DFT results

PdS6Br2 [P-1], -0.5% uniaxial strain along [001] by r2SCAN+rVV10 -> hole effective mass (harmonic mean over directions) 1.278 m_e, E<sub>strain</sub> 0.044 meV/atom, σ (uniaxial, tension positive) -0.096 GPa
monoclinic C<sub>2</sub>H<sub>6</sub>Se<sub>6</sub> [P2<sub>1</sub>/c], -1.5% axial strain in the [010] direction by vdW-DF3-opt2 (remark: doubtful) -> hole effective mass (harmonic mean over directions) 3.841 m_e
rhombohedral WSc<sub>6</sub>O<sub>12</sub> [R-3] by r²SCAN -> hole effective mass (harmonic mean over directions) 1.132 m_e
tetragonal TiGeO<sub>4</sub> [I-4], (001) in-plane biaxial strain of +1.5% by BEEF-vdW (remark: doubtful) -> hole effective mass (harmonic mean over directions) 3.210 m_e